Within r²SCAN molecular dynamics, the recoil ejection of GeCl from the surface of Si0.5Ge0.5(100)-(2×1), with one H on each dimer atom, then modified (H replaced by Cl: 6.5 per nm²) (kick along the outward normal to the group GeCl as a whole, which has 2 Ge-Ge and 1 Ge-Si bonds to the surface and whose Ge lies 2.05 Å below the highest atom, 1.22 nm² cell at 0 K, one trajectory after a recoil of 7.012 eV) is found to have a force pulling the GeCl back (at 171.88 fs) of 0.75 eV/Å and a force pulling the GeCl back (at 215.6 fs) of 0.35 eV/Å.